Formula  Space group  System  Method  Remark  Result
ε-HfH2  I4/mmm  -  r²SCAN  -  plasma frequency ωp 4.1 eV; root-mean-square Fermi velocity 0.60 ×10⁶ m/s; logarithmic average phonon frequency ω_log 16 meV; Allen–Dynes root-mean-square phonon frequency ω2 62 meV; λ⟨(ħω)²⟩ 880 meV²; energy below which phonons contribute 50% of the EPC constant λ 12 meV
C7H7LaN2O8  P-1  electrons  r2SCAN + SOC  The electrons are so heavy that they may hop rather than move in bands, which the calculation assumes  maximum PF/τ at room temperature 4.9 ×10¹⁰ W/(m K² s); maximum PF/τ at 600 K 4.5 ×10¹⁰ W/(m K² s); maximum PF/τ at 900 K 3.6 ×10¹⁰ W/(m K² s)
HgZnSe2  Pna21  -  r2SCAN+rVV10  -  rms displacement of Hg along the a axis at 298 K 0.178 Å; r.m.s. amplitude of vibration of mercury parallel to the b axis at 298 K 0.176 Å; root-mean-square displacement of mercury along the c axis at 298 K 0.176 Å; rms displacement of Zn along the a axis at 298 K 0.133 Å; r.m.s. amplitude of vibration of zinc parallel to the b axis at 298 K 0.132 Å; root-mean-square displacement of zinc along the c axis at 298 K 0.132 Å
SI2O6  C2/c  -  r2SCAN+rVV10 and r2SCAN  -  conduction-band Fröhlich electron–phonon coupling constant 2.89; electron-polaron binding energy Eb 138 meV; polaron effective mass m*p (electron) 1.6 m0; average longitudinal optical (LO) phonon energy 48 meV
ZnNiO2  R-3m  at 300 K  r2SCAN+U  -  frequency at 50% cumulative lattice thermal conductivity 90 1/cm; frequency at 90% cumulative lattice thermal conductivity 248 1/cm
AgInSnS4  Imma  -  r2SCAN + SOC  The undoped crystal's own electrons and holes change the coefficient by 10 μV/K or more up to 10¹⁹ per cm³ at 900 K, and the second set's often at heavier doping and lower temperature too. Those values hang on the gap, and on giving electrons and holes the same relaxation time. r2SCAN usually makes a gap too narrow. HSE06 gives these bands a gap of 1.45 eV  intrinsic Seebeck coefficient at 600 K -520 μV/K; intrinsic Seebeck coefficient at 900 K -358 μV/K
Hg3BeTe4  I-42m  -  r2SCAN+rVV10  -  mean on-site force constant Φii of Hg 64 N/m; mean on-site force constant Φii of Be 89 N/m; mean on-site force constant Φii of Te 113 N/m
In3CuPt2La3  P-62m  -  r²SCAN  -  plasma frequency ωp 3.5 eV; root-mean-square Fermi velocity 0.46 ×10⁶ m/s; electronic density of states N(EF) for both spin directions 0.52 per eV per atom; Eliashberg coupling constant λ 0.40; transport electron-phonon coupling constant 0.43; phonon energy ħω where cumulative λtr(ω) reaches λtr/2 9.9 meV
Li2Si  R-3m  -  HSE06 + SOC  -  intrinsic electrical conductivity in the a direction divided by the relaxation time at room temperature 520 ×10¹⁸ per Ω m s; intrinsic electrical conductivity in the a direction divided by the relaxation time at 600 K 520 ×10¹⁸ per Ω m s; intrinsic electrical conductivity in the a direction divided by the relaxation time at 900 K 520 ×10¹⁸ per Ω m s; undoped electrical conductivity over relaxation time along the c axis at room temperature 140 ×10¹⁸ per Ω m s; undoped electrical conductivity over relaxation time along the c axis at 600 K 140 ×10¹⁸ per Ω m s; undoped electrical conductivity over relaxation time along the c axis at 900 K 140 ×10¹⁸ per Ω m s
Au2O(SeO3)2  Pba2  -  r2SCAN + SOC  The undoped crystal's own electrons and holes change the coefficient by 10 μV/K or more up to 10¹⁸ per cm³ at 900 K, and the second set's often at heavier doping and lower temperature too. Those values hang on the gap, and on giving electrons and holes the same relaxation time. r2SCAN usually makes a gap too narrow. HSE06 gives these bands a gap of 3.03 eV; The holes are so heavy that they may hop rather than move in bands, which the calculation assumes  intrinsic Seebeck coefficient at 900 K -973 μV/K
In3Bi2S7  Cmc21  -  r2SCAN+rVV10  -  Bi-projected ⟨ωph⟩ 72 1/cm; In-projected ⟨ωph⟩ 101 1/cm; S-projected ⟨ωph⟩ 197 1/cm
double perovskite ReInSr2O6  -  -  r²SCAN  -  first moment of the normalized phonon density of states 293 1/cm; Debye temperature ΘD based on the mean phonon frequency ⟨ω⟩ 562 K; width of the largest phonon bandgap 66 1/cm; ZPE 54.5 meV/atom; constant-volume specific heat (Cv, 298 K) 0.359 J g⁻¹ K⁻¹